DFT results

When HgI (I4/mmm) is measured, the formation enthalpy is -60.3 kJ/mol (298 K). At the SevenNet-0 (machine-learned potential) level, HgI (mercurous iodide) (space group Fm-3m) (remark: doubtful: it includes the strain energy of another functional's geometry) shows an E_f of -0.13 eV atom⁻¹.